the dissociation of Ta(N(CH₃)₂)(NH₃)* into Ta(NH₃)* and N(CH₃)₂* on N-terminated ε-TaN(101̄1) was studied in RPBE//rev-vdW-DF2, where its transition-state energy relative to the adsorbed reactant equals 0.91 eV.

C in place of one Si atom in the top plane of the Si-terminated C49-TiSi2(021) surface (axes a < c < b) was studied in BEEF-vdW on rescaled rev-vdW-DF2 geometries (remark: the same calculation in rev-vdW-DF2 missed its lab check on pure metals; the real surface would probably be partly covered by its own adatoms), where its E_sub (C from CH₄(g) − 2 H₂(g), Si to Si(s)) equals 2.11 eV and its segregation energy E_seg with respect to the same type of site at a depth of 5.4 Å (negative if this site is favoured) equals -0.91 eV.

gaseous Sb(OMe) (name: methoxoantimony) was studied in binary-encounter-Bethe (BEB) theory on Hartree-Fock orbitals with an ωB97M-V threshold (remark: not checked against measurements), where its total electron-impact ionization cross section Q_ion(8 eV) equals 0.0207 Å², its total electron-impact ionization cross section Q_ion(10 eV) equals 0.542 Å², its total electron-impact ionization cross section Q_ion(12 eV) equals 1.16 Å², its total electron-impact ionization cross section Q_ion(15 eV) equals 2.28 Å², its total electron-impact ionization cross section Q_ion(20 eV) equals 4.13 Å² and its total electron-impact ionization cross section Q_ion(30 eV) equals 6.72 Å².

monoclinic (P21/c) HfO2 with Ca on 3.12% of the cation sites and compensating vacancies on 1.56% of the O sites (clamped to the polar phase's (001) plane at +3% biaxial strain, in its own lowest orientation, one quasi-random Hf31CaO63 cell) was studied in HSE06 on r2SCAN+rVV10 geometries (remark: not checked against measurements), where its computed energy gap (counting any defect levels) equals 5.46 eV.

the Σ77 (8-23)[11-2] symmetric tilt grain boundary in bcc W was studied in r2SCAN (remark: this method missed its lab check), where its grain boundary formation energy equals 2.844 J m⁻² and its interface excess volume per area equals 0.32 angstrom.

Within RPBE on r2SCAN+rVV10 geometries, Au (single atom) / free-standing pristine 1L 1H-MoSe₂ (remark: not checked against measurements) is found to have an activation energy for penetration of the sheet from the site where it lands of 4.54 eV.

the gas-phase protolysis MoCp(CO)2(NO) + N2H4 → Mo(NH2NH)(CO)2(NO) + CpH was studied in transition-state theory with Eckart tunneling on PW6B95-D3(BJ)//ωB97X-D3(BJ) (remark: the same calculation in ωB97M-V missed its lab check on rates), where its log10(k∞/cm³ molecule⁻¹ s⁻¹) at 100 °C equals -32.6, its log10(k∞/cm³ molecule⁻¹ s⁻¹) at 200 °C equals -29.0, its log10(k∞/cm³ molecule⁻¹ s⁻¹) at 300 °C equals -26.6 and its log10(k∞/cm³ molecule⁻¹ s⁻¹) at 400 °C equals -24.8.

Within r2SCAN molecular dynamics, one impact of a neutral 4 eV Xe atom on pristine Pt(111) (angle to normal: 45°, impact parameters: 1.53 Å and 1.54 Å (two top-layer Pt atoms), slab temperature: 0 K, depth origin: topmost host atom, positive downward) (remark: one trajectory, not a mean) is found to have a projectile KE after 148.3 fs of 2.12 eV, a projectile KE after 172.3 fs of 2.04 eV, a projectile KE after 244.3 fs of 2.49 eV, a projectile KE after 316.3 fs of 2.56 eV, a projectile KE after 352.3 fs of 2.54 eV and a projectile KE after 424.3 fs of 2.48 eV.

Within ωB97M-V//ωB97X-D3(BJ), the gas-phase dissociative electron attachment e⁻ + TaEtCl2 → TaCl2⁻ + C2H5 (remark: not checked against measurements; a ground state's spin is unsure) is found to have a reaction threshold energy from thermochemistry at 0 K of 1.22 eV.

Within r2SCAN+rVV10, the short-circuited Mo(110)/Pca2_1-Hf₀.₅Zr₀.₅O₂(001)/Mo(110) heterostructure (8 cation planes thick, ordered alloy, bcc Mo strained to fit the film, abrupt single-domain model, polarization counted from cubic fluorite, with Ta in place of all the outermost cations and 1/2 O added for each outermost cation at its top interface, polarized toward the top interface, planes counted from the interface that the polarization points away from) (remark: not checked against measurements) is found to have an average atoms-in-molecules (AIM) charge per cation in cation layer 7 of 2.66 e and an average atoms-in-molecules (AIM) charge per cation in cation layer 8 of 2.42 e.

H2 adsorbed on a full inhibitor layer of benzotriazole (bound by benzotriazole + OH* → C6H4N3* + H2O; 2.1 per nm²) on amorphous SiO2 with 4.1 OH per nm² (1.45 nm² cell) was studied in transition-state theory on r2SCAN+rVV10 (remark: this method missed its lab check on layers' densities and losses; one patch of a glass that a learned potential made; the slab has a lower form), where its log10 A (s⁻¹), molecular desorption, 250 °C equals 12.1, its log10 of the rate coefficient for molecular desorption in s⁻¹ at 150 °C equals 12.4, its log10 of the rate coefficient for molecular desorption in s⁻¹ at 250 °C equals 12.3, its log10 of the rate coefficient for molecular desorption in s⁻¹ at 350 °C equals 12.3 and its log10 of the rate coefficient for molecular desorption in s⁻¹ at 450 °C equals 12.2.

Within ωB97X-D3(BJ), the gas-phase silylation B(CH3)3 + Si2H6 → CH3B(CH3)SiH3 + SiH3CH3 is found to have a distance between the newly bonded B and Si atoms in the first product of 2.03 angstrom, a Mayer's bond order for the new boron-silicon bond in the first-listed product of 0.97, a Hirshfeld atomic charge of boron in product 1 of 0.11 e, a length of the new silicon–carbon bond in the second reaction product of 1.87 angstrom, a Mayer bond order of the new Si-C bond in the second product of 1.10 and a partial atomic charge of silicon in the second product (Hirshfeld method) of 0.31 e.

interstitial O near the a-Al₂O₃/a-InGa₃Zn₂O₈ interface (2.9 Å from interface 2 in a-Al₂O₃, bonded to 4 Al for q = +2 and to 3 Al for q = -2) was studied in HISS (remark: one site in one model; shallow levels aren't counted; the defect moves or rebonds away from this site), where its stable charge state at the VBM of amorphous InGa₃Zn₂O₈ equals 2 e and its stable charge q with the Fermi energy at the amorphous InGa₃Zn₂O₈ conduction-band edge equals -2 e.

An ordered monolayer of the thiol C18H38S (R-SH → RS* + H*, R = octadecyl, H* on a surface anion) on bare (1̄11) surface of the monoclinic polymorph of HfO₂ (2.29 × 10¹⁴ molecules/cm², 1 per cell) was studied in rev-vdW-DF2 (remark: this kind of calculation missed its lab check; such changes were mostly too negative), where its ΔWF upon coating (vacuum-level offset, band bending not included) equals -0.89 eV.

Within rev-vdW-DF2 + harmonic transition-state theory, H diffusion into the Si-terminated (112) surface of tetragonal MoSi₂ (the most weakly bound atom of an adsorbed layer of 9.7 H atoms/nm² (8 per cell), with the others left on the surface, from its most stable site up to 2.15 Å deep to that 2.15 to 4.3 Å deep, no tunneling) (remark: not checked against measurements) is found to have a lg(k/s⁻¹) at 200 °C of 9.9, a lg(k/s⁻¹) at 300 °C of 10.5 and a lg(k/s⁻¹) at 400 °C of 10.9.

adsorbed BF on Mo(110) was studied in r2SCAN+rVV10//rev-vdW-DF2 (remark: the same calculation in rev-vdW-DF2 missed its lab check), where its formation energy referenced to gas-phase BH₃, HF and H₂ equals -2.74 eV.

Within transition-state theory on r2SCAN-D4//PBE0-D3(BJ), the gas-phase reaction Hf(OMe)4 + NH3 → Hf(NH2)(OMe)3 + MeOH (remark: not checked against measurements; the saddle lies below the separated products; the barrier from the reactants' complex may be much higher) is found to have a log10 of the pseudo-first-order rate constant in s⁻¹ at 100 Pa of co-reactant and 200 °C of -0.5, a log10 of the pseudo-first-order rate constant in s⁻¹ at 100 Pa of co-reactant and 300 °C of 0.2 and a log10 of the pseudo-first-order rate constant in s⁻¹ at 100 Pa of co-reactant and 400 °C of 0.7.

Within r2SCAN+rVV10//rev-vdW-DF2, the reaction cyclo[CCCH2CH2CHCHCH2CH2]* → cyclo[CCCH2CH2CHCHCH2CH]* + H* on Ru(0001) (remark: the same calculation in rev-vdW-DF2 missed its lab check) is found to have a transition-state energy relative to the adsorbed reactant of 0.30 eV.

Within PBEsol, Ba-doped polar orthorhombic ZrO₂ (Pca2₁) with Ba on 3.12% of cation sites and charge-compensating vacancies on 1.56% of O sites ((111) epitaxial film, -3% biaxial strain, alloy modeled by one Zr₃₁BaO₆₃ SQS) (remark: not checked against measurements) is found to have an orientationally averaged static dielectric constant, clamped cell of 25.7, a clamped out-of-plane dielectric constant of the film (static) of 27.5, a mean high-frequency relative permittivity of 5.51, a static k value along the long a-axis at fixed strain of 21.5, a constant-strain static dielectric constant, b-axis component of 25.5 and a κ along the polar axis c (static, fixed strain) of 30.0.

Within r2SCAN on r2SCAN+rVV10 geometries, a surface Ir atom (bonded to 9 Ir, and to B of the adsorbate; 0.1 Å above the adsorbate-free surface's top heavy atom) beside reacted BCl3 (split into BCl2 (on Ir) and Cl (on Ir)) on bare Ir(111) (coverage 0.98 per nm²) (remark: other products may be lower) is found to have a ground-state partial charge on Ir from Bader analysis of -0.27 e and a net Bader charge of the core-ionized iridium atom, core-hole charge included of -0.44 e.

Si–O hydrolysis by H2O(l) in borosilicate glass modeled as the Si(OH)₃–OB(OH)₂ cluster (3 additional explicit water molecules, pure water, associative mechanism) was studied in ωB97M-V/SMD//B3LYP-D4 (remark: this method missed its lab check), where its Eel(reactant complex) − Eel(separated reactants) equals -48.5 kJ mol⁻¹, its electronic energy of the first saddle point (Si–O bond formation) measured from the separated reactants equals -11.2 kJ mol⁻¹, its ΔEel (separated reactants → INT1 adduct) equals -13.9 kJ mol⁻¹, its electronic energy change from the isolated reactants to transition state 2 (2 transfers of hydrogen) equals 15.1 kJ mol⁻¹, its relative electronic energy of the second intermediate (adduct, separated reactants set to zero) equals 7.1 kJ mol⁻¹ and its electronic energy of TS3 (Si–O bond cleavage and H transfer) relative to separated reactants equals 15.7 kJ mol⁻¹.

Within a collision-limit estimate on ωB97M(2)//PBE0-D3(BJ), the gas-phase reaction [SnH2]2 → 2 SnH2 (remark: not checked against measurements) is found to have a log10(k∞,max/s⁻¹) at 200 °C of 0.1, a log10(k∞,max/s⁻¹) at 300 °C of 3.0 and a log10(k∞,max/s⁻¹) at 400 °C of 5.0.

Within ωB97M-V/C-PCM//B3LYP-D4, the aqueous cleavage of the Si-H bond of Si(SiH3)3-H (a cluster model of silicon) by HO2⁻ (keeping its O-O bond) (associative attack at 1 molar etchant, with 3 more water molecules included explicitly) (remark: this method missed its lab check) is found to have an overall free-energy barrier ΔG‡ (25 °C, largest climb from the reactants or any earlier minimum) of 76.7 kJ mol⁻¹ and a common logarithm of the transition-state theory (TST) rate per bond per second in 1 molar etchant at 25 °C of -0.7.

The recoil ejection of Al from the surface of bare α-Al2O3(0001) (primary knock-on atom Al, 1.01 Å deeper than the outermost atom, 6 Al–O bonds to the slab, directed along the normal toward vacuum, 1.37 nm² cell, 0 K) was studied in r2SCAN molecular dynamics (remark: not checked against measurements; it probably has to squeeze past another atom), where its minimum recoil energy for ejection equals 24.5 eV and its ratio of threshold recoil energy to frozen-atom removal energy equals 1.46.